DFT-r2SCAN run on Ga5Ru6Hf in Cmmm finished: interband ε2 at 3 eV = 14, interband ε2 at 5 eV = 9.3
DFT-r2SCAN run on Zn3NiY in P2_1/m finished: interband ε2 at 3 eV = 7.8, interband ε2 at 5 eV = 6.7
DFT-r2SCAN run on CuPt8Pd2 in C2/m finished: interband ε2 at 3 eV = 11, interband ε2 at 5 eV = 4.7
DFT-r2SCAN run on Y2HfIr2In3 in Amm2 finished: interband ε2 at 3 eV = 14, interband ε2 at 5 eV = 8.2
DFT-r2SCAN run on Ca3CrN3 in P63/m finished: interband ε2 at 0.5 eV = 13, interband ε2 at 0.75 eV = 9.5, interband ε2 at 1 eV = 3.6, interband ε2 at 1.25 eV = 2.6, interband ε2 at 1.5 eV = 3.6, interband ε2 at 2 eV = 4.6
DFT-r2SCAN run on Al4Ni5Zr in P4/mmm finished: interband ε2 at 0.5 eV = 39, interband ε2 at 0.75 eV = 22, interband ε2 at 1 eV = 17, interband ε2 at 1.25 eV = 11, interband ε2 at 1.5 eV = 9.2, interband ε2 at 2 eV = 9.6
DFT-r2SCAN run on CrVB2 in Amm2 finished: interband ε2 at 3 eV = 16, interband ε2 at 5 eV = 11
DFT-r2SCAN run on RhCo2Cr in I-4m2 finished: interband ε2 at 0.5 eV = 61, interband ε2 at 0.75 eV = 48, interband ε2 at 1 eV = 44, interband ε2 at 1.25 eV = 44, interband ε2 at 1.5 eV = 42, interband ε2 at 2 eV = 35
DFT-r2SCAN run on HfSc2N3 in P-3m1 finished: interband ε2 at 0.5 eV = 35, interband ε2 at 0.75 eV = 6.4, interband ε2 at 1 eV = 2.2, interband ε2 at 1.25 eV = 0.94, interband ε2 at 1.5 eV = 0.48, interband ε2 at 2 eV = 0.18
DFT-r2SCAN run on ZrSc3P4 in Cmmm finished: interband ε2 at 0.5 eV = 3.4, interband ε2 at 0.75 eV = 5.2, interband ε2 at 1 eV = 7.7, interband ε2 at 1.25 eV = 8.7, interband ε2 at 1.5 eV = 8.5, interband ε2 at 2 eV = 10
DFT-r2SCAN run on Sr2AgGe3 in Fmmm finished: interband ε2 at 3 eV = 12, interband ε2 at 5 eV = 7.2
DFT-r2SCAN run on Rh4Ga3Ge in P4/mmm finished: interband ε2 at 0.5 eV = 44, interband ε2 at 0.75 eV = 32, interband ε2 at 1 eV = 23, interband ε2 at 1.25 eV = 20, interband ε2 at 1.5 eV = 15, interband ε2 at 2 eV = 16
DFT-r2SCAN run on AlMg5 in P-62m finished: interband ε2 at 3 eV = 3.2, interband ε2 at 5 eV = 0.61
DFT-r2SCAN run on Ca3LaPt8 in P3m1 finished: interband ε2 at 3 eV = 14, interband ε2 at 5 eV = 5.8
DFT-r2SCAN run on GaCo3 in I4/mmm finished: interband ε2 at 3 eV = 10, interband ε2 at 5 eV = 6.9
DFT-r2SCAN run on In3Ni2Y in P6/mmm finished: interband ε2 at 0.5 eV = 49, interband ε2 at 0.75 eV = 18, interband ε2 at 1 eV = 12, interband ε2 at 1.25 eV = 10, interband ε2 at 1.5 eV = 12, interband ε2 at 2 eV = 16
r2SCAN+rVV10 run on Y8BTe3Se3 in R-3m finished: interband ε2 at 0.5 eV = 23, interband ε2 at 0.75 eV = 18, interband ε2 at 1 eV = 13, interband ε2 at 1.25 eV = 12, interband ε2 at 1.5 eV = 12, interband ε2 at 2 eV = 7.0
DFT-r2SCAN run on Ni2Y6Sb in Immm finished: interband ε2 at 0.5 eV = 69, interband ε2 at 0.75 eV = 48, interband ε2 at 1 eV = 33, interband ε2 at 1.25 eV = 24, interband ε2 at 1.5 eV = 20, interband ε2 at 2 eV = 15
DFT-r2SCAN run on YNiZnGa2 in I-4m2 finished: interband ε2 at 3 eV = 11, interband ε2 at 5 eV = 11
DFT-r2SCAN run on SnAg2Ba2 in C2/c finished: interband ε2 at 0.5 eV = 41, interband ε2 at 0.75 eV = 37, interband ε2 at 1 eV = 29, interband ε2 at 1.25 eV = 27, interband ε2 at 1.5 eV = 24, interband ε2 at 2 eV = 16
r2SCAN+rVV10 run on SnNaCs2Sb2 in Ibam finished: interband ε2 at 3 eV = 11, interband ε2 at 5 eV = 6.5
DFT-r2SCAN run on NiMg2Ge2 in C2/m finished: interband ε2 at 0.5 eV = 42, interband ε2 at 0.75 eV = 25, interband ε2 at 1 eV = 17, interband ε2 at 1.25 eV = 16, interband ε2 at 1.5 eV = 13, interband ε2 at 2 eV = 19
DFT-r2SCAN run on Bi4Pd15Zr in P4/mmm finished: interband ε2 at 0.5 eV = 46, interband ε2 at 0.75 eV = 40, interband ε2 at 1 eV = 33, interband ε2 at 1.25 eV = 27, interband ε2 at 1.5 eV = 27, interband ε2 at 2 eV = 33
DFT-r2SCAN run on V8Ti in I4/mmm finished: interband ε2 at 0.5 eV = 110, interband ε2 at 0.75 eV = 68, interband ε2 at 1 eV = 40, interband ε2 at 1.25 eV = 26, interband ε2 at 1.5 eV = 25, interband ε2 at 2 eV = 27